Computed values

At the PBEsol level, ScNi5 (P6/mmm) (uniaxial strain ε = -2.4% along [0001]) shows a calculated band gap of 0.0 eV.

According to HSE06, L12 Pd3Sn (uniaxial strain ε = +0.5% along [111]) has a calculated band gap of 0.0 eV.